Simulation summary

Task: estimate the r²SCAN result for Zn₂TeF₈ (space group C2/m, no. 12) (remark: has imaginary modes).
Answer: largest imaginary phonon frequency -194 cm⁻¹ and max. phonon frequency 562 cm⁻¹

Task: estimate the HSE result for Sr₃ZnPtO₆ (space group R3̄c, no. 167).
Answer: high-frequency dielectric constant ε∞ 4.11, RI 2.03, birefringence 0.139, normal-incidence reflectance below the band gap 0.115 and electronic contribution to the polarizability 18.2 Å³ per formula unit